DFT results

Ru_Sc at the CSL interface between Al3Sc(111) and wurtzite AlN(000-1) with N termination of the AlN, one solute per 1.16 nm² of interface, lattice-matched at 4:13 surface cells with a 13.9° twist, mismatch strain of 3.2% and 3.2% taken up by AlN by PBEsol (remark: not checked against measurements; an idealized interface, with no sites tried inside the AlN) → E_seg at the most stable segregation site, relative to a substitutional site in bulk Al3Sc (negative if bound) -1.17 eV